formula & space group & system & theory & result & expt. \\
\hline
Al4SSe5 & C2/m & - & EV93 & calculated smallest direct gap 0.867 eV & - \\
rhombohedral NbKO3 & - & - & mBEEF & calculated smallest direct gap 4.251 eV & - \\
C8H14O6Se2 & P-1 & - & PBEsol+D3 & calculated smallest direct gap 4.078 eV & - \\
C3H5N3O8 & Cmc21 & - & rVV10 & calculated smallest direct gap 3.463 eV & - \\
Y2SeH4 & R-3m & lattice parameters set to La2SeH4 values & PBEsol+SOC & calculated smallest direct gap 1.241 eV & - \\
Sc2O3 & C2/m & - & HSEsol & calculated smallest direct gap 5.677 eV & Sc2O3 (Ia-3): band gap 5.9 eV (single crystal) \\
Mg3CdTi4N8 & P1 & - & DD-r²SCANH & calculated smallest direct gap 3.887 eV & - \\
C8H12O4 & P-1 & under 8 GPa pressure & DFT (LDA) & calculated smallest direct gap 2.947 eV & - \\
BeNaKGeCl6 & R3 & (0001) biaxial strain, ε = -1% & hybrid DFT (HSE06) & calculated smallest direct gap 5.428 eV; energy relative to the unstrained cell 0.369 meV/atom; mean in-plane stress, positive in tension -0.175 GPa & - \\
GaCd2AuS4 & I-42m & - & DFT (LDA) & calculated smallest direct gap 0.173 eV & - \\
Sc2OS2 & P4/nmm & (001) biaxial strain, ε = +2.4% & DFT (r2SCAN) & calculated smallest direct gap 0.391 eV & - \\
POCl3 & Pmn21 & under 1.5 GPa pressure & B3LYP & calculated smallest direct gap 6.780 eV; median energy of the optical transitions 12.38 eV & - \\
NbY3O7 & Cmcm & (001) biaxial strain, ε = +1.6% & PBE0 & calculated smallest direct gap 5.377 eV & - \\
TeAsBr & C2/m & - & GW (G₀W₀@PBE) & calculated smallest direct gap 1.472 eV & - \\
Zr2AuAg3K4S8 & C2 & +1.6% strain along [001], no Poisson relaxation & PBE0-1/3 & calculated smallest direct gap 3.842 eV & - \\
CTe2 & Cmce & at 0.5 GPa & HSE06+D3 & calculated smallest direct gap 1.353 eV & - \\
As4Te5 & P21/m & - & PBEsol+D3 & calculated smallest direct gap 0.942 eV & - \\
Sc2Si4O11 & P-1 & - & GW (G₀W₀@HSE06) & calculated smallest direct gap 7.696 eV & - \\
C7H5Cl2NO2 & P-1 & lattice parameters set to C7H5Br2NO2 values & HSE06+D3(BJ) & calculated smallest direct gap 3.901 eV & - \\
CaSr2BaSb2O & I4mm & - & SCAN0 & calculated smallest direct gap 2.378 eV & - \\
SiC & P3m1 & - & evGW0@PBEsol & calculated smallest direct gap 3.514 eV & SiC (3C, F-43m): smallest direct gap 5.8 eV (X5v-X1c critical point transition, assigned with band calculation, reflectivity) \\
LaF2I & R-3m & (0001) biaxial strain, ε = +3% & HSE06+D3 & calculated smallest direct gap 5.007 eV & - \\
SnBa2Te3 & C2/c & (001) biaxial strain, ε = -0.75% & GLLB-SC & calculated smallest direct gap 2.910 eV & - \\
Cu2SiSe3 & Cc & (010) biaxial strain, ε = -1.6% & hybrid DFT (HSE06) & calculated smallest direct gap 1.538 eV; hole mass (harmonic mean over directions) 0.342 m_e & - \\
ZnPb4SeTe4 & I4/mmm & - & SCAN+rVV10 & calculated smallest direct gap 0.964 eV & - \\
AuCl3 & P21/c & - & GW (G₀W₀@r²SCAN) & calculated smallest direct gap 3.716 eV & - \\
ZnSr3O4 & Pm-3m & - & HSE03 & calculated smallest direct gap 1.096 eV; hole mass (harmonic mean over directions) 0.936 m_e & - \\
Zn2TlRbAs2 & P-3m1 & - & WC & calculated smallest direct gap 0.403 eV & - \\
Pt2SnS3Se3 & P3m1 & - & DFT (LDA) & calculated smallest direct gap 0.883 eV & - \\
Na2SrCdSb2 & P-4m2 & - & DFT (r2SCAN) & calculated smallest direct gap 0.792 eV & - \\
Ag4HgGe2O7 & Cc & - & GW (G₀W₀@r²SCAN) & calculated smallest direct gap 1.054 eV & - \\
CdSrBa2Te4 & P2/m & - & hybrid DFT (HSE06) & calculated smallest direct gap 1.571 eV; hole mass (harmonic mean over directions) 0.364 m_e & - \\